HSE06 predicts that a nitrogen substitutional on oxygen neighboring a tin substitutional on gallium in β-gallium sesquioxide (C2/m) (lowest-energy configuration for each charge state) (remark: the supercell may bias an open shell's anisotropy; not checked against measurements) has a lowest principal value of the elastic dipole (positive if it expands the crystal) (charge +1, Fermi level at the valence band top) of 6.4 eV, a middle principal value of the elastic dipole (positive if it expands the crystal) (charge +1, Fermi level at the valence band top) of 9.6 eV and a highest principal value of the elastic dipole (positive if it expands the crystal) (charge +1, Fermi level at the valence band top) of 11.9 eV.